Calculated properties

crystal	space group	system	method	maximum change in position of a host atom [Å]
tetragonal ordered LaCd0.5Zn0.5AsO	P-4m2	neutral vacant Zn site, cell size N_atoms = 32	r2SCAN	0.241
La2Ni3AgSi4	P-4m2	neutral Ag interstitial, 30-atom cell	r2SCAN	2.923
tetragonal TiTa5Pt2	P-4m2	neutral H interstitial, cell size N_atoms = 32	r2SCAN	0.090
tetragonal MgHf4N5	I4/m	neutral N self-interstitial, cell size N_atoms = 30	r2SCAN	0.761
monoclinic YTiSi2O7	C2	neutral vacant O site (site 4 of 4), cell size N_atoms = 33	HSE06	0.219
monoclinic BaSn2O3	C2	neutral Sn self-interstitial, cell size N_atoms = 36	PBEsol	1.024
In3GaAs4	R3m	neutral H interstitial, 48-atom cell	r2SCAN	0.515
rhombohedral Ti3InS6	R-3	neutral Ti self-interstitial, cell size N_atoms = 40	r2SCAN	0.563
orthorhombic Sr5Zn6	Cmmm	neutral vacant Zn site (site 1 of 3), cell size N_atoms = 33	r2SCAN	0.183
trigonal Na2RhF6	P-31m	neutral F self-interstitial, cell size N_atoms = 27	r2SCAN	1.471
orthorhombic Sc2IrPt	Cmmm	neutral H interstitial, cell size N_atoms = 32	r2SCAN	0.211
monoclinic Y6BiSe5	C2/m	neutral B interstitial, cell size N_atoms = 36	r2SCAN	0.464
tetragonal Zr2PdNi3In2	P-4m2	neutral antisite Zr on the In sublattice, cell size N_atoms = 32	r2SCAN	0.171
tetragonal BaMg3La2	P4/mmm	neutral O interstitial, cell size N_atoms = 24	r2SCAN	0.208
monoclinic SnNi3S2Se2	C2	neutral vacant S site, cell size N_atoms = 32	r2SCAN	1.226
Sr6NbO8	Fm-3m	neutral O vacancy (5-fold site), 30-atom cell	r2SCAN	0.123
hexagonal HfTa3C2	P63/mmc	neutral Ta self-interstitial, cell size N_atoms = 48	r2SCAN	0.402
MnCo7	Fm-3m	neutral He interstitial, 32-atom cell	PBEsol	0.229
pyrite-type palladium pernitride	-	neutral H interstitial, cell size N_atoms = 48	r2SCAN	0.294
monoclinic InCrGaF6	C2	neutral Ga self-interstitial, cell size N_atoms = 27	HSE06	1.651
tetragonal ordered Hf0.25Zr0.5Ti0.25O2	P-42m	neutral Li interstitial, cell size N_atoms = 24	r2SCAN	0.203
orthorhombic V3GaN	Cmcm	neutral vacant vanadium site (site 1 of 2), cell size N_atoms = 30	r2SCAN	0.137
monoclinic In4BSb5	Cm	neutral vacant Sb site (next to 1 B), cell size N_atoms = 30	r2SCAN	1.082
monoclinic Ga2AlB5N8	Pm	neutral Li interstitial, cell size N_atoms = 32	r2SCAN	0.145
Hf2Te3	R-3	neutral N interstitial, 30-atom cell	r2SCAN	0.533
YNi4Zn8	C2/m	neutral C interstitial, 26-atom cell	r2SCAN	0.432
trigonal BaIrSbO6	P312	neutral H interstitial, cell size N_atoms = 27	r2SCAN	0.304
tetragonal La2Pd2Bi	P4/mbm	neutral vacant Bi site, cell size N_atoms = 30	r2SCAN	0.132
tetragonal SrGaSi	I41md	neutral C interstitial, cell size N_atoms = 30	r2SCAN	0.525
LaPtAlO6	P312	neutral Pt interstitial, 27-atom cell	r2SCAN	0.361
monoclinic Sr2Cu	C2/m	neutral O interstitial, cell size N_atoms = 36	r2SCAN	0.302
LaRuIrP2	P4/nmm	neutral H interstitial, 30-atom cell	r2SCAN	0.078